First-principles data

According to PET-MAD-S 1.6 (machine-learned potential), rhombohedral SrThI₆ (space group R3̄) has a bulk elastic modulus of 9 GPa.

According to PET-OMat-S+D3(BJ) (machine-learned potential), rhombohedral AlGeTe (space group R3̄m) has a bulk elastic modulus of 31 GPa.

According to HSE06, InGa4AlP6 (space group P3m1) has a bulk elastic modulus of 84 GPa.

At the HSE06 level, ThOsH6 (space group R-3m) shows a bulk elastic modulus of 111 GPa.

According to MACE-MPA-0 (machine-learned potential), LaAuCdGe2 (space group I-4m2) has a bulk elastic modulus of 75 GPa.

According to EAM (force field), Ti4CuAl5 (space group P-6m2) has a bulk elastic modulus of 74 GPa.

At the PBEsol level, monoclinic Cu₂ZnSnO₄ (space group C2/m) shows a bulk elastic modulus of 133 GPa.

According to SevenNet-l3i5 (machine-learned potential), Sc3HfSb2C2 (space group P3m1) has a bulk elastic modulus of 104 GPa.

At the MACE-MPA-0 (machine-learned potential) level, monoclinic CuV₂Te₄ (space group C2/m) shows a bulk elastic modulus of 48 GPa.

At the PBEsol level, tetragonal PdMn₈ (space group I4/mmm) shows a bulk elastic modulus of 284 GPa.

At the Stillinger-Weber (force field) level, cubic Hg₄Te₃Se (space group P4̄3m) shows a bulk elastic modulus of 44 GPa.

At the PET-OMAD-S (machine-learned potential) level, cubic Nb₆RuIr (space group Pm3̄) shows a bulk elastic modulus of 199 GPa.